Computed values

substitutional As on Si sites at the MoSi₂(110)/TiN(111) interface (tetragonal MoSi₂, N-terminated TiN), one solute atom per 0.71 nm², matched at 4:9 surface cells, rotated by 0.1°, TiN strained by 0.9% and 0.6% | r2SCAN (remark: this method missed its lab check; an idealized interface, with no sites tried inside the TiN; the fracture surfaces are metastable) | Rice-Wang change in work of separation per solute atom, solute on the MoSi₂ fracture surface (negative if embrittling) -1.15 eV | ΔW_sep (solute on the MoSi₂ fracture surface) -0.26 J m-2
In segregant at the Ta-terminated Mo(110)/WC-type TaN(0001) coincidence interface, one solute atom per 1.05 nm², matched at 15:14 surface cells, rotated by 0.4°, TaN strained by 1.4% and -0.7% | r2SCAN (remark: this method missed its lab check; an idealized interface, with no sites tried inside the TaN; the host has moments that may be an artifact) | Rice-Wang change in work of separation per solute atom, solute on the TaN fracture surface (negative if embrittling) -1.41 eV | ΔW_sep (solute on the TaN fracture surface) -0.21 J m-2
interfacial Mn at coincident Ru(0001)/TiN(001), one solute atom per 1.01 nm², matched at 16:11 surface cells, rotated by 4.3°, TiN strained by 3.1% and -0.2% | r2SCAN (remark: this method missed its lab check; an idealized interface, with no sites tried inside the TiN) | ΔW_sep per solute atom (Rice-Wang), solute on the Ru fracture surface, negative for embrittlement -0.17 eV | solute-induced change in work of separation, with the solute on the Ru side after fracture -0.03 J m-2
Cu Σ5 (001) twist GB (fcc) with Sc, one solute atom per 0.64 nm² | RPBE (remark: only its sign in r2SCAN was checked against measurements; may depend strongly on the coverage) | Rice-Wang change in work of separation per solute atom, solute at its most stable site on either fracture surface (negative if embrittling) 0.28 eV
RuAl(110)/O-terminated α-quartz SiO₂(0001) coincidence interface with Si substituted on Ru sites, one solute atom per 1.26 nm², matched at 10:6 surface cells, rotated by 0°, SiO2 strained by 1.1% and -1% | PBEsol (remark: the same calculation in r2SCAN missed its lab check; an idealized interface, with no sites tried inside the SiO2; the partner has distorted; the interface was relaxed in a higher electronic state; the conductor would break within itself first; the fracture surfaces are metastable; the bare oxygen-rich face may have a lower form) | Rice-Wang change in work of separation per solute atom, solute on the RuAl fracture surface (negative if embrittling) 0.17 eV
Ru substituting for W at the (211) twin boundary in C11b WSi2, one solute atom per 0.85 nm² | r2SCAN (remark: not checked against measurements) | Rice-Wang change in work of separation per solute atom, solute at its most stable site on either fracture surface (negative if embrittling) -1.18 eV | ΔW_sep per unit area with the solute on its preferred fracture surface, at the most stable site -0.22 J m-2 | free-surface segregation energy ΔE_seg^FS in WSi₂, relative to the solute on a substitutional bulk site, for the most stable site on either fracture surface (negative = segregation favored) -1.92 eV
Co_Mo at the coincidence interface of tetragonal MoSi₂(110) with 3C-SiC(111) terminated by Si, one solute atom per 0.71 nm², matched at 4:9 surface cells, rotated by 0.1°, SiC strained by -2% and -2.3% | RPBE (remark: the same calculation in r2SCAN missed its lab check; an idealized interface, with no sites tried inside the SiC; includes a transfer of charge that parted faces wouldn't have) | Rice-Wang change in work of separation per solute atom, solute on the SiC fracture surface (negative if embrittling) 1.81 eV
Co at the Rh(111)/Ti(0001) coincidence interface, one solute atom per 1.00 nm², matched at 16:13 surface cells, rotated by 13.9°, Ti strained by 1.6% and 1.6% | PBEsol (remark: the same calculation in r2SCAN missed its lab check; an idealized interface, with no sites tried inside the Ti; a lower structure may exist; the conductor would break within itself first) | ΔW_sep per solute atom (Rice-Wang), solute on the Ti fracture surface, negative for embrittlement -0.52 eV
Mn atom replacing Si at the coincident-lattice interface between tetragonal WSi₂(110) and the Si-terminated (111) face of 3C-SiC, one solute atom per 0.71 nm², matched at 4:9 surface cells, rotated by 0.2°, SiC strained by -1.7% and -2.5% | r2SCAN (remark: this method missed its lab check; an idealized interface, with no sites tried inside the SiC; may not be fully relaxed) | Rice-Wang change in work of separation per solute atom, solute on the WSi₂ fracture surface (negative if embrittling) -0.47 eV | ΔW_sep (solute on the WSi₂ fracture surface) -0.11 J m-2
Zn substituting for Al at the Σ3 (111)[1-10] symmetric tilt grain boundary in CsCl-type NiAl, one solute atom per 0.57 nm² | RPBE (remark: not checked against measurements; the fracture surfaces are metastable) | Rice-Wang change in work of separation per solute atom, solute at its most stable site on either fracture surface (negative if embrittling) -0.49 eV
Ti at the coincidence-site interface formed by Cu(111) and wurtzite-type AlN(0001) with Al termination, one solute atom per 0.72 nm², matched at 13:9 surface cells, rotated by 13.9°, AlN strained by -2.2% and -2.2% | RPBE (remark: the same calculation in r2SCAN missed its lab check; an idealized interface, with no sites tried inside the AlN; the conductor would break within itself first; includes a transfer of charge that parted faces wouldn't have) | Rice-Wang change in work of separation per solute atom, solute on the AlN fracture surface (negative if embrittling) 1.54 eV
Ag substituting for Ru at the Σ3 (111)[1-10] symmetric tilt grain boundary in CsCl-type RuAl, one solute atom per 0.62 nm² | r2SCAN (remark: not checked against measurements; the fracture surfaces are metastable) | Rice-Wang change in work of separation per solute atom, solute at its most stable site on either fracture surface (negative if embrittling) -2.07 eV | ΔW_sep per unit area with the solute on its preferred fracture surface, at the most stable site -0.54 J m-2 | free-surface segregation energy ΔE_seg^FS in RuAl, relative to the solute on a substitutional bulk site, for the most stable site on either fracture surface (negative = segregation favored) -1.77 eV
Mo at the coincidence interface of Ru(0001) with N-terminated wurtzite AlN(000-1), one solute atom per 0.76 nm², matched at 4:3 surface cells, rotated by 30°, AlN strained by 0.5% and 0.5% | r2SCAN (remark: this method missed its lab check; an idealized interface, with no sites tried inside the AlN) | ΔW_sep per solute atom (Rice-Wang), solute on the Ru fracture surface, negative for embrittlement 0.35 eV | solute-induced change in work of separation, with the solute on the Ru side after fracture 0.07 J m-2
substitutional Sb at a Si site of the coincidence interface joining Si-terminated CoSi₂(111) to body-centred cubic Ta(110), one solute atom per 1.22 nm², matched at 5:8 surface cells, rotated by 24.7°, Ta strained by 0.5% and -1.5% | RPBE (remark: the same calculation in r2SCAN missed its lab check; an idealized interface, with no sites tried inside the Ta; the conductor would break within itself first) | Rice-Wang change in work of separation per solute atom, solute on the CoSi₂ fracture surface (negative if embrittling) -2.25 eV
P substituting for Mo at the tetragonal MoSi₂(110)/N-terminated WC-type TaN(0001) coincidence interface, one solute atom per 0.71 nm², matched at 4:9 surface cells, rotated by 0.1°, TaN strained by 2.8% and 2.5% | RPBE (remark: the same calculation in r2SCAN missed its lab check; an idealized interface, with no sites tried inside the TaN; the fracture surfaces are metastable) | Rice-Wang change in work of separation per solute atom, solute on the MoSi₂ fracture surface (negative if embrittling) -2.25 eV
Sb_Si at the coincidence interface of tetragonal MoSi₂(110) with elemental Ru(0001), one solute atom per 1.24 nm², matched at 7:19 surface cells, rotated by 4.2°, Ru strained by 1.6% and 1.3% | r2SCAN (remark: this method missed its lab check; an idealized interface, with no sites tried inside the Ru; the conductor would break within itself first) | ΔW_sep per solute atom (Rice-Wang), solute on the Ru fracture surface, negative for embrittlement -2.58 eV | solute-induced change in work of separation, with the solute on the Ru side after fracture -0.33 J m-2
Ge solute at the Ru(0001)∥bcc-Ta(110) CSL interface, one solute atom per 0.76 nm², matched at 6:5 surface cells, rotated by 19.5°, Ta strained by 0.2% and -1.8% | RPBE (remark: the same calculation in r2SCAN missed its lab check; an idealized interface, with no sites tried inside the Ta; the conductor would break within itself first) | ΔW_sep per solute atom (Rice-Wang), solute on the Ta fracture surface, negative for embrittlement -0.61 eV
Sn at the coincidence interface of Mo(110) with Si-terminated 3C-SiC(111), one solute atom per 0.84 nm², matched at 6:5 surface cells, rotated by 19.5°, SiC strained by 2.3% and 0.2% | PBEsol (remark: the same calculation in r2SCAN missed its lab check; an idealized interface, with no sites tried inside the SiC) | ΔW_sep per solute atom (Rice-Wang), solute on the Mo fracture surface, negative for embrittlement -2.46 eV
interstitial C at the coincidence interface of Si-terminated NiSi2(111) with O-terminated α-quartz SiO2(0001), one solute atom per 0.88 nm², matched at 7:4 surface cells, rotated by 19.1°, SiO2 strained by 2.4% and 2.4% | RPBE (remark: the same calculation in r2SCAN missed its lab check; an idealized interface, with no sites tried inside the SiO2; the partner has distorted; the conductor would break within itself first; the bare oxygen-rich face may have a lower form) | Rice-Wang change in work of separation per solute atom, solute on the NiSi₂ fracture surface (negative if embrittling) -0.15 eV
Zn at the coincidence interface of Cu(111) with C-terminated 3C-SiC(-1-1-1), one solute atom per 0.72 nm², matched at 13:9 surface cells, rotated by 13.9°, SiC strained by -1.4% and -1.4% | PBEsol (remark: the same calculation in r2SCAN missed its lab check; an idealized interface, with no sites tried inside the SiC; includes a transfer of charge that parted faces wouldn't have) | Rice-Wang change in work of separation per solute atom, solute on the SiC fracture surface (negative if embrittling) -0.93 eV
MnP-type NiSi with Ru substituted on Si sites at the (101) twin boundary, one solute atom per 1.01 nm² | r2SCAN (remark: not checked against measurements; may depend strongly on the coverage; the fracture surfaces are metastable) | Rice-Wang change in work of separation per solute atom, solute at its most stable site on either fracture surface (negative if embrittling) -0.86 eV | ΔW_sep per unit area with the solute on its preferred fracture surface, at the most stable site -0.14 J m-2 | free-surface segregation energy ΔE_seg^FS in NiSi, relative to the solute on a substitutional bulk site, for the most stable site on either fracture surface (negative = segregation favored) -2.19 eV
interstitial N at the Al-terminated θ-CuAl₂(001)/Ta-terminated WC-type TaN(0001) coincidence interface, one solute atom per 1.08 nm², matched at 3:15 surface cells, rotated by 15°, TaN strained by 0.1% and -3.7% | RPBE (remark: the same calculation in r2SCAN missed its lab check; an idealized interface, with no sites tried inside the TaN; the conductor would break within itself first; the fracture surfaces are metastable) | Rice-Wang change in work of separation per solute atom, solute on the TaN fracture surface (negative if embrittling) -1.01 eV
Ti at the coincidence interface of Ru(0001) with O-terminated α-quartz SiO2(0001), one solute atom per 0.82 nm², matched at 13:4 surface cells, rotated by 13.9°, SiO2 strained by -0.9% and -0.9% | RPBE (remark: the same calculation in r2SCAN missed its lab check; an idealized interface, with no sites tried inside the SiO2; the fracture surfaces are metastable; the bare oxygen-rich face may have a lower form) | ΔW_sep per solute atom (Rice-Wang), solute on the Ru fracture surface, negative for embrittlement 2.40 eV
Zr at the Σ11 (113)[1-10] symmetric tilt grain boundary in fcc Al, one solute atom per 0.93 nm² | r2SCAN (remark: only its sign was checked against measurements; may depend on the cell's size) | Rice-Wang change in work of separation per solute atom, solute at its most stable site on either fracture surface (negative if embrittling) 0.33 eV | ΔW_sep per unit area with the solute on its preferred fracture surface, at the most stable site 0.06 J m-2